{"compound": "CoPt3Ni2Si3", "space_group": "Imm2, orthorhombic", "system": "+0.5% uniaxial deformation along [001]", "method": "r2SCAN+SOC", "calculated Eg [eV]": 0.00}
{"compound": "Ti2CrN3", "space_group": "I4/mmm", "method": "LAK", "calculated Eg [eV]": 0.00}